DFT results

| Compound | System | Functional | Remark | Log10 of the reaction probability per collision from the gas (300 °C, if the layer doesn't block it) |
|---|---|---|---|---|
| elementary step (CH3)2NNH2* → CH3N(CH2)NH2* + H* on Mo(110) precovered with 2.3 cyclopentadienyl groups per nm² | supercell area of 1.75 nm² | harmonic transition-state theory on optB88-vdW//rev-vdW-DF2 | the same calculation in rev-vdW-DF2 missed its lab check on clean surfaces' barriers; any barrier to entering the layer is left out; may be too fast, as any rise to the separated fragments isn't counted | -0.1 |
| the reaction N2H4* → NH2NH* + H* on Ru(0001) precovered with 9.8 CO per nm² | 1.02 nm² cell | harmonic transition-state theory on rev-vdW-DF2 | this method missed its lab check on clean surfaces' barriers; any barrier to entering the layer is left out | 0.0 |
| loss of one H atom from adsorbed IrH(CO)4 to the Ir(111) surface, leaving Ir(CO)4* and H*, at an oxygen precoverage of 7.8 atoms per nm² | supercell area of 1.03 nm² | harmonic transition-state theory on r2SCAN+rVV10//rev-vdW-DF2 | the same calculation in rev-vdW-DF2 missed its lab check on clean surfaces' barriers; the layer rearranges into a higher form than its reference, and a lower one may exist; may be too fast, as any rise to the separated fragments isn't counted | 0.0 |